Calculated properties

Compound & Symmetry & Case & Theory & Volume [Å³ per atom] \\
\hline
ReMoO$_{6}$ & P42$_{1}$2, No. 90 & - & MACE-MPA-0 (machine-learned potential) & 13.9 \\
CoNi2Si6 & Immm & at 10 GPa & MACE-MPA-0 (machine-learned potential) & 12.6 \\